Calculated properties

Within r2SCAN molecular dynamics, the recoil ejection of SiF from the surface of hydrogen-terminated silicon (110) surface (one H per topmost atom) after replacing 4.8 hydrogen atoms per square nanometer with fluorine (single trajectory, recoil energy 9.502 eV, whole SiF group kicked along the outward surface normal, 3 Si–Si bonds to the surface, group's Si atom 1.29 Å below the topmost atom, 1.25 nm² cell, 0 K) is found to have a potential energy gain after 101.49 fs of 7.24 eV.
The recoil ejection of HfCl from the surface of aminated monoclinic HfO2(001), with 3.8 bridging NH2 and 3.8 bridging OH per nm², then modified (NH2 replaced by Cl: 3.8 per nm²) (one trajectory at a recoil energy of 14.53 eV, collective outward-normal kick to HfCl including bridging ligands, 5 Hf-O and 1 Cl-Hf surface bonds, Hf 2.26 Å below the highest atom, 1.06 nm² cell, 0 K) was studied in r2SCAN molecular dynamics (remark: may be off, as the trajectory didn't conserve energy well), where its potential energy gain after 173.23 fs equals 9.74 eV, its potential energy gain after 228.42 fs equals 9.45 eV, its potential energy gain after 277.06 fs equals 9.77 eV and its potential energy gain after 323.53 fs equals 9.93 eV.